First-principles data

Calculations on an unsupported 6-cation-layer (001) slab cleaved from ferroelectric o-Hf0.5Zr0.5O2 (Pca21) (polar c axis, alternate Hf and Zr layers, 1 × 2 in-plane cell, OH⁻/H⁺ passivation (2 of each, OH⁻ on the positive face, H⁺ on the negative face), 1 Be-for-Hf substitution and 1 O vacancy per 53 Å² cell, dopants in the outermost cation plane at the positive face) with r2SCAN on r2SCAN+rVV10 geometries (remark: not checked against measurements; includes a lasting rearrangement of the host) yield an energy of solution per Be ion, wurtzite BeO taken up, monoclinic HfO2 given off of 0.727 eV per Be. Calculations on an unsupported (101) thin film of I41/amd anatase TiO2 with a thickness of 6 metal-atom layers (2×1 cell, bare, 1 Be and 1 V_O per 39 Å² cell with Be substituted for Ti, dopants in the outermost cation layer) with r2SCAN on r2SCAN+rVV10 geometries (remark: not checked against measurements) yield a solution energy (taking up wurtzite BeO and giving off rutile TiO2) of 1.331 eV per Be and a vacuum-level offset of the doped film minus that of the undoped film (dopant-side face relative to the opposite face) of 0.14 eV.